| Crystal | Space group | System | Theory | Heat of formation [eV per atom] | lab value |
|---|---|---|---|---|---|
| La2GeF2 | P-3m1, trigonal | - | r2SCAN | -2.8 | - |
| LiGe | I41/amd, tetragonal | - | r2SCAN | -0.2 | - |
| Sn14Ag3Rb3Sb6 | Pm-3, cubic | - | r2SCAN+rVV10 | -0.1 | - |
| Rb2AgNbTe4 | Fddd | - | r2SCAN+rVV10 | -0.8 | - |
| AgLaBaCl6 | P-6, hexagonal | - | PBEsol | -2.1 | - |
| PdSr2LiH5 | Pmmm, orthorhombic | - | r2SCAN+rVV10 | -0.6 | - |
| SnTl2F6 | P-3m1, trigonal | - | r2SCAN | -2.5 | - |
| ZnCuTeI | P3m1, trigonal | - | HSE06 | -0.5 | - |
| Ag2Cs5Cl4 | P4/mmm, tetragonal | - | vdW-DF3-opt2 | -1.5 | - |
| ordered Ba0.5Sr0.5GeO3 | C2/c, monoclinic | - | r2SCAN | -2.5 | - |
| SnNb6As | Pm-3, cubic | - | r2SCAN+rVV10 | -0.3 | - |
| trirutile-type MoLi2F6 | - | - | r2SCAN+U | -3.0 | - |
| CdBaLi4 | P-3m1, trigonal | - | r2SCAN | -0.1 | - |
| RhSiP | Pmn21, orthorhombic | - | r2SCAN | -0.6 | - |
| Cu2S | Cmcm | - | HSE06 | -0.3 | Cu2S (orthorhombic): formation enthalpy -79.5 kJ/mol (298 K) |
| IrTiSc | Pnma, orthorhombic | - | PBE | -0.8 | - |
| Li4Si7O16 | Fmm2, orthorhombic | - | r2SCAN+rVV10 | -2.9 | - |
| NbIO2F4 | C2, monoclinic | - | r2SCAN+D4 | -2.3 | - |
| BeLiF3 | P-421c, tetragonal | non-spin-polarized | r2SCAN+rVV10 | -3.4 | BeLiF3 (phase not stated): formation enthalpy -394.8 kcal/mol (298 K) |
| IrMgH2 | P4/mmm, tetragonal | - | r2SCAN | -0.3 | - |
| NbTiSr2O5S | P4mm, tetragonal | - | r2SCAN | -3.0 | - |
| Cu2SiSe3 | Cc, monoclinic | - | r2SCAN+rVV10 | -0.3 | - |
| BeNbSi | P4/nmm, tetragonal | - | r2SCAN | -0.4 | - |
| NbSeS | Pm, monoclinic | - | r2SCAN | -1.1 | - |